Calculated properties

| crystal | symmetry | case | theory | mean density of states in a window of roughly ±0.4 eV centred on EF [states/eV per atom] |
|---|---|---|---|---|
| cubic CuRhIrSi | F-43m | neutral Ir monovacancy (VIr), supercell size: 32 atoms | DFT-r2SCAN | 0.414 |